Simulation summary

the tantalum silver oxide Ta2AgO6 (P-1) (on the lattice of V2AgO6) was studied in LDA (remark: doubtful: a missing or small moment may come from starting with too little spin, or none), where its density of states within about 0.2 eV of the Fermi level equals 0.462 states/eV per atom.

Within r2SCAN+SOC, uranium arsenide (UAs) (P63/mmc) (started as NiAs type) is found to have a density of states within about 0.2 eV of the Fermi level of 1.265 states/eV per atom, a largest spin moment on one atom of 2.318 μB and a largest orbital moment on one atom, in size of 1.338 μB. Experiment gives UAs (NaCl type, Fm-3m) an ordered moment of 2.2 μB (for U, low-temperature f1A magnetic phase, neutron diffraction).

Within PBEsol, SrZnGa2 (Cmcm) is found to have a density of states within about 0.2 eV of the Fermi level of 0.344 states/eV per atom.

the Ti-Zn-Cd compound TiZnCd2 (P4/mmm) (on the lattice of TiZnIn2) was studied in HSE03, where its density of states within about 0.2 eV of the Fermi level equals 0.402 states/eV per atom, its spin polarisation near the Fermi level equals -28.85 % and its largest spin moment on one atom equals 1.661 μB.